Simulation summary

Crystal & Symmetry & Method & ΔE$_{f}$ [eV atom⁻¹] \\
\hline
Al$_{4}$TiGeO$_{10}$ & Amm2, #38 & BEEF-vdW & -2.78 \\